Task: estimate the PET-OMat-S (machine-learned potential) result for cubic Al4N3P [P-43m] (external pressure of 16 GPa).
Answer: volume 11.7 Å³/atom

In the lab, unstrained Co2FeAl (L2_1, Fm-3m) shows a saturation moment per atom of 1.32 μB (4 K).
Task: estimate the HISS result for cubic Co2FeAl [Fm-3m] (ε_biax = -1% in the (001) plane).
Answer: magnetic moment 1.39 μB/atom